Computed values

Task: estimate the ωB97X-D3(BJ) result for gaseous ZrBr⁺ (triplet, cation of: zirconium monobromide).
Answer: Zr–Br distance 2.374 angstrom

Task: estimate the rev-vdW-DF2 result for the band of the antisymmetric Si-H stretch of SiH3 bonded to Ge (2 modes per cell) at the reacting site after the step SiH3CH3(g) → SiH3* + CH3* (at the two atoms of one dimer (bare Ge and bare Ge)) on Si(001)-2×1 with adsorbed H on all spectator sites (slab model with a cell area of 2.4 nm²) (remark: not checked against measurements; the product may have lower forms).
Answer: IR intensity per cell with the field normal to the surface 2.3 km/mol

Task: estimate the LAK on r2SCAN geometries result for an In atom (bonded to 6 O; to 5 O without the defect; 3.14 Å from the defect) at interstitial H (charge +1; as a hydroxyl; nearest metals In at 2.8 Å, Zn at 2.9 Å, In at 3.0 Å, Zn at 3.0 Å and In at 3.1 Å) in a-InGaZnO4 at a low density of 5.24 g/cm³ (remark: such values missed their lab check, which had only other elements; a learned potential made the glass; includes a lasting rearrangement of the glass).
Answer: ¹¹⁵In quadrupolar coupling constant C_Q -209 MHz

Q: What does HSE06 give for cation-deficient wurtzite ZnO with 6.25% of cation sites vacant to compensate La on 12.5% of cation sites (zero external stress, random alloy modelled by one Zn39La6O48 SQS) (remark: the same calculation in r2SCAN+rVV10 missed its lab check)?
A: The ε_∞ perpendicular to c is 3.73 and the ε∞ (E ∥ c) is 3.79.

Q: What does rev-vdW-DF2//r2SCAN+rVV10 give for the reaction Hf(NMe2)4 → C8H23HfN4* + H* (by C-H scission; Hf(NMe2)4 = tetrakis(dimethylamido)hafnium) at a full inhibitor layer of aniline (bound by aniline → C6H6N* + ½ H2; 1.9 per nm²) on clean Ru(0001) surface (1.57 nm² periodic slab model) (remark: not checked against measurements)?
A: The apparent activation energy relative to the separated reactants is -0.48 eV, the barrier height measured from the adsorbed state is 0.41 eV, the E_TS(inhibited) − E_TS(uninhibited), each at its best site is 2.36 eV and the E(adsorbed products) − E(separated reactants) is -0.88 eV.

Q: What does rev-vdW-DF2 give for O adatom overlayer on N/Ti-terminated TiN(100) (periodic surface cell of 1.07 square nanometres) (remark: may be far too high, as forms that rebuild the surface were set aside)?
A: The eΦ at an adsorbate coverage of 7.5 per nm² is 8.42 eV and the Δq_Bader per adsorbate (mean, negative for electron gain) at 7.5 nm⁻² is -0.75 e.

Q: What does LDA give for Sc/W co-substituted Pca2₁ Hf0.5Zr0.5O2 (Sc on 6.25% of cation sites, W on 3.12% of cation sites) (zero external stress, random alloy modelled by one Zr15Hf14Sc2WO64 SQS) (remark: not checked against measurements)?
A: The VRH bulk modulus is 223 GPa and the Hill-averaged shear modulus is 112 GPa.

Task: estimate the RPBE on r2SCAN geometries result for germanium at the silicon position in moly disilicide (MoSi2) (I4/mmm) (remark: not checked against measurements; may not be converged with the cell's size).
Answer: solution energy of Ge relative to bulk Ge and bulk Si 0.70 eV

Q: What does transition-state theory on rev-vdW-DF2//r2SCAN+rVV10 (no better than guessing on published processes) give for the initial uptake of (cyclopentadienyl)tris(dimethylamido)hafnium after the inhibitor butanal (100 Pa; a full layer wherever it stays) on bare Ru(0001) versus amorphous HfO2 with 6.7 OH per nm² (precursor at 10 Pa) (remark: this method missed its lab check on sticking probabilities; first steps on ideal surfaces, not a film's selectivity; one patch of a glass that a learned potential made; this approach missed its lab check on selectivity; uptake on HfO2 is rough; uptake on Ru(0001) may be too high)?
A: The base-10 logarithm of the uptake rate on Ru(0001) relative to HfO2 at 150 °C is -16.3, the base-10 logarithm of the uptake rate on Ru(0001) relative to HfO2 at 250 °C is -15.3 and the base-10 logarithm of the uptake rate on Ru(0001) relative to HfO2 at 350 °C is -14.2.

Task: estimate the rev-vdW-DF2 result for CH3* on Ir(111) at an EtCp precoverage of 1.9 nm⁻² (periodic surface cell of 1.61 square nanometres).
Answer: shortest interfacial C–Ir bond, adsorbate C to surface Ir 2.12 angstrom and d_C–H of the adsorbed species 1.10 angstrom

Q: What does PBEsol give for monoclinic (P21/c) Hf0.5Zr0.5O2 with Ce on 12.5% of the cation sites (clamped to the polar phase's (111) plane at +2% biaxial strain, in its own lowest orientation, one quasi-random Hf14Zr14Ce4O64 cell) (remark: not checked against measurements)?
A: The shortest edge length of the pseudo-cubic unit cell is 5.009 angstrom, the second-longest pseudocubic lattice parameter is 5.147 angstrom and the length of the longest pseudocubic cell edge is 5.359 angstrom.

Q: What does r2SCAN give for the perfect 60° dislocation in Ge (Fd-3m) (Burgers vector 1/2⟨110⟩, line along ⟨110⟩, glide plane (111), core structure: glide set, with a 5/7 ring and a single period, dipole array with cores 20 Å apart) (remark: not checked against measurements; the cell has little or no gap, so it may not be converged)?
A: The d_min(Ge-Ge) at the core is 2.38 angstrom and the maximum Ge–Ge bond length at the dislocation core is 2.66 angstrom.

Task: estimate the ωB97M-V//ωB97X-D3(BJ) result for the YH + H⁺ + 2e⁻ channel in the electron ionization of gas-phase YH2 (remark: not checked against measurements).
Answer: thermodynamic energy threshold E_thr at 0 K 16.03 eV

Task: estimate the LDA result for monoclinic (P21/c) HfO2 with Sc on 6.25% of the cation sites and compensating vacancies on 1.56% of the O sites (clamped to the polar phase's (001) plane at +3% biaxial strain, in its own lowest orientation, one quasi-random Hf30Sc2O63 cell) (remark: not checked against measurements).
Answer: theoretical band gap (counting any defect levels) 3.60 eV

Q: What does PBEsol give for (Zn, Ge)-codoped w-AlN with Zn on 12.5% and Ge on 12.5% of cation sites (0 GPa, Al36Zn6Ge6N48 quasirandom supercell, single configuration, one polar domain) (remark: not checked against measurements)?
A: The piezoelectric stress coefficient e33 is 1.28 C/m², the piezoelectric stress coefficient e31 is -0.57 C/m², the piezoelectric stress coefficient e15 is -0.36 C/m² and the effective piezoelectric stress coefficient e31,f of a clamped film is -0.94 C/m².

Q: What does r2SCAN ΔSCF on HSE06 geometries give for a Hf atom (bonded to 6 O at 2.06 to 2.59 Å and 1 Si at 2.68 Å; 1.7 Å from the defect's centre; 1.2 Å into the orthorhombic Hf0.5Zr0.5O2 from the interface) at an O vacancy (charge -2; 0.3 Å into the orthorhombic Hf0.5Zr0.5O2 from the interface) in a stack of (100)-oriented orthorhombic Hf0.5Zr0.5O2 on amorphous SiO2 (remark: atoms' shifts narrowly missed their lab check; one small model of the interface; the alloy is an ordered stand-in; the frozen core made Hf's shifts 21% too large in test molecules)?
A: The core-level Hf 4f binding-energy shift (relative to the mean line inside the orthorhombic Hf0.5Zr0.5O2 without the defect) is -1.65 eV.

Task: estimate the rev-vdW-DF2 result for the dissociation of adsorbed CH3C(CH2)(CH3)NH2 into adsorbed CH3C(CH)(CH3)NH2 and H on Ni(111) (remark: this method missed its lab check).
Answer: transition-state energy relative to the adsorbed reactant 0.40 eV

Q: What does r2SCAN give for an O atom (bonded to 1 In, 1 Ga and 1 Zn; 2.87 Å from the defect) at interstitial H (charge +1; as a hydroxyl; nearest metals Zn at 2.3 Å, Zn at 2.5 Å, Zn at 2.5 Å, In at 2.6 Å and In at 2.7 Å) in amorphous In-Ga-Zn oxide (In:Ga:Zn = 3:1:2) (remark: not checked against measurements; a learned potential made the glass; without the cell's charged background, about 0.2 eV higher per unit of positive charge; with the core hole its sign may differ)?
A: The O 1s XPS binding energy shift (initial-state approximation) referenced to the mean of all O sites in the defect-free film is -0.43 eV and the initial-state chemical shift of the O 1s XPS binding energy from the same atom's defect-free value is -0.20 eV.

Q: What does r2SCAN with semicore states give for a Zn atom (bonded to 4 O at 1.95 to 2.08 Å) in amorphous 2:1:1 indium-gallium-zinc oxide (sample 6, generated by quenching, no defect introduced) (remark: such values missed their lab check; a learned potential made the glass)?
A: The zinc-67 quadrupolar coupling C_Q is 51.1 MHz.

Q: What does scalar-relativistic CCSD(T) give for an isolated pair of neutral C and W atoms (lowest electronic state found, head-on collision, by centre-of-mass energy) (remark: not checked against measurements)?
A: The r_min(E = 300 eV) is 0.639 angstrom, the r_min(E = 1000 eV) is 0.4386 angstrom and the r_min(E = 3000 eV) is 0.2916 angstrom.

Task: estimate the rev-vdW-DF2 result for the reaction Sc(Me-amd)* → Sc(CH3NC(CH3)NCH2)* + H* on Sc/Si-terminated ScSi(010) (axes c < a < b) (Me-amd: N,N'-dimethylacetamidinate) (remark: this method missed its lab check; the program warned about an electronic state; the barrier may be too low, as DFT didn't follow the whole path).
Answer: transition-state energy relative to the adsorbed reactant 1.01 eV

Task: estimate the transition-state theory on rev-vdW-DF2//r2SCAN+rVV10 result for the reaction O-[C3H9Si]* + HfCp(OMe)3 → O-Hf(C5H5)(OMe)2* + [C3H9Si]OMe (HfCp(OMe)3 = (cyclopentadienyl)trimethoxohafnium) at a full inhibitor layer of (dimethylamino)trimethylsilane (bound by SiMe3(NMe2) + H* → SiC3H9* + C2H7N; 2.8 per nm²) on non-crystalline SiO2 with 4.1 surface OH groups per square nanometer (A = 1.45 nm², P = 10 Pa) (remark: not checked against measurements; one patch of a glass that a learned potential made; the slab has a lower form; with estimated vibrations).
Answer: log10 k_fwd (k_fwd in s⁻¹, adsorbed reactant) at 250 °C -8.9

Q: What does DD-RSH-CAM give for Au on Hf's site in HfZrO4 (Cmmm)?
A: The nearest-neighbour Au–O distance, charge state -3 is 2.10 angstrom and the distance of the Au atom from the lattice site, charge -3 is 0.93 angstrom.

Q: What does ωB97X-D3(BJ) give for gaseous ZrCpF2⁻ (singlet, anion of: (cyclopentadienyl)difluorozirconium)?
A: The charge on the Zr atom from Hirshfeld population analysis (HPA) is 0.17 e, the net Hirshfeld charge on the C₅H₅ ligand is -0.47 e and the Hirshfeld (stockholder) charge of each F atom is -0.35 e.

Task: estimate the r2SCAN+rVV10 result for Hf0.5Zr0.5O2:Ge (6.25 cat%) in the monoclinic P21/c phase (Hf15Zr15Ge2O64 SQS supercell, one configuration, matched to the polar phase's (001) plane at +1% biaxial strain, own lowest-energy orientation).
Answer: ECN(Ge) 5.6, average length of bonds to Ge 1.921 angstrom, ECN(Hf) 6.6, average length of bonds to Hf 2.116 angstrom, ECN(Zr) 6.5 and average length of bonds to Zr 2.124 angstrom

Q: What does r2SCAN+rVV10 give for an antiparallel bilayer of PtSe2 on ZrS2 with its upper layer shifted 1/6 of the cell's long diagonal from AbC CbA stacking (sites lettered from the bottom, anions in capitals, strained to a common lattice, AbC AcB is at 1/3) (remark: not checked against measurements)?
A: The E − E(AbC AcB) is 48.76 meV per unit cell, the vertical separation between the closest atomic planes of neighboring layers is 3.402 angstrom and the electrostatic potential of the top vacuum region relative to the bottom one is 124.4 mV.

Task: estimate the r2SCAN result for Mn migration by the vacancy mechanism in Cu (Fm-3m) (path: the lowest for long-range travel, on Cu's site, paired with a vacancy of Cu) (remark: a rival form or path lies close; the same calculation in PBEsol missed its lab check).
Answer: ΔP_min, lowest principal value of the transition-state elastic dipole tensor less the orientational average of the ground-state one (P > 0 for expansion) -1.0 eV, intermediate principal value of the saddle-point elastic dipole tensor relative to the orientation-averaged ground state (positive = expansive) 0.2 eV and maximum eigenvalue of the elastic dipole difference P_saddle − ⟨P_gs⟩, with ⟨ ⟩ the average over orientations (positive = expansive) 5.9 eV

Q: What does HSE06 give for boron at the silicon position next to boron at the silicon position in 3C-carborundum (F-43m) (charge-state-specific ground-state geometry) (remark: the pair may not be bound; not checked against measurements)?
A: The (-1/-2) charge transition level above the VBM at -1.5% hydrostatic volume change is 1.151 eV, the (-1/-2) charge transition level above the VBM at +1.5% hydrostatic volume change is 1.228 eV, the charge transition level ε(-1/-2) relative to the VBM at +2% biaxial strain in the (001) plane, most favorable defect orientation is 1.152 eV, the thermodynamic transition level (-1/-2) relative to the valence band maximum, uniaxial stress along [110] giving -1% strain, energetically preferred orientation is 1.130 eV and the thermodynamic transition level (-1/-2) relative to the valence band maximum, uniaxial stress along [110] giving +1% strain, energetically preferred orientation is 1.206 eV.

Task: estimate the ωB97X-D3(BJ) result for gaseous BMe2(NCO) (name: (isocyanato)dimethylborane).
Answer: B(center)–C(ligand) distance 1.569 angstrom, B–N distance 1.442 angstrom, θ_C-B-C 123 deg, C-B-N bond angle (min.) 118 deg and maximum bond angle θ(C-B-N) 120 deg

Q: What does HSE06 give for interstitial oxygen in ordered Ga0.125Al0.875N (Cm) (chemically ordered alloy) (remark: a lower state may be missing; the host's gap may be too narrow; this method missed its lab check)?
A: The E(0/+1) - E_VBM is 1.05 eV, the donor ionization energy (0/+1) is 4.18 eV, the E(-2/0) - E_VBM is 3.20 eV and the E_CBM - E(-2/0) is 2.03 eV.

Q: What does r2SCAN-D4/SMD//B3LYP-D4 give for the aqueous-phase reaction between H2O2 and SiH(OH)(PH2)(SiH3) forming H2O and Si(OH)2(PH2)(SiH3) (un-ionized molecules at 1 M in pure water, without explicit solvation) (remark: checked against only a few measurements)?
A: The free energy of reaction ΔG_r (T = 25 °C) is -433.1 kJ/mol.

Task: estimate the r2SCAN result for substitutional F on the O site in amorphous Ga-Zn-O (Ga:Zn = 1:5) (+1 charge state, F as fluoride coordinated to one Ga (1.88 Å) and two Zn (2.03, 2.41 Å)) (remark: a learned potential made the glass).
Answer: harmonic frequency of the defect's highest localized mode with the host clamped 460 1/cm and net Bader charge of that fluorine atom -0.79 e